Computed values

tetragonal WSi2 in I4/mmm, Cr substituting for W, 1 in 9 | PBEsol | substitution energy 0.17 eV
BaAl₂P₂ in P6₃/mmc, no. 194 | PBE | density of states within about 0.4 eV of the Fermi level 0.103 states/eV per atom
Tl₃VSeS₃ in R3m, no. 160 | TPSS (remark: doubtful: it includes the strain energy of another functional's geometry) | formation energy -0.57 eV per atom
manganite (HMnO₂) | HSE06 (remark: not the ground state) | calculated widest gap near the Fermi level 1.880 eV | calculated gap between filled and empty levels 1.880 eV | largest spin moment on one atom 3.818 μB
Li₂VO₃ in Cc, no. 9 | PBE | largest spin moment on one atom 0.814 μB
SiO2 in P213, neutral O vacancy (site 2 of 2), 24-atom cell, Si-rich | PBE | formation energy 1.02 eV
Ga₂TeSe in P3m1, no. 156, neutral selenium vacancy (site 3 of 4), vs. pure elements, 48 atoms/cell | rev-vdW-DF2 (remark: doubtful: it includes the strain energy of another functional's geometry) | formation energy 2.86 eV
PdNiGeSi in Pmc2₁, no. 26, (010) surface, 11.9 Å slab | PET-OMat-S (machine-learned potential) | surface energy 1.35 J/m²